Simulation summary

Within HSE06, the B_Al–N_i pair in wurtzite aluminum nitride [P63mc] (charge 0, spin 1/2, about Cs symmetry, nucleus: Al with 4 N at 1.88 to 1.91 Å, 4.21 Å from the atom with the most spin, mean of 2 alike) (remark: the isotropic part lacks core polarization) is found to have a ²⁷Al principal hyperfine constant Aii (smallest in magnitude) of 4.22 MHz, a principal ²⁷Al hyperfine coupling of second-largest magnitude of 4.44 MHz and a largest-magnitude principal value of the ²⁷Al hyperfine tensor of 6.07 MHz. The Ca_Al–Zr_Al pair in corundum (alumina) (charge +1, spin 1/2, about C1 symmetry, nucleus: Al with 6 O at 1.85 to 1.98 Å, 1.87 Å from the atom with the most spin) was studied in HSE06 (remark: the isotropic part lacks core polarization), where its ²⁷Al principal hyperfine constant Aii (smallest in magnitude) equals -10.1 MHz, its principal ²⁷Al hyperfine coupling of second-largest magnitude equals -12.0 MHz and its largest-magnitude principal value of the ²⁷Al hyperfine tensor equals -12.7 MHz.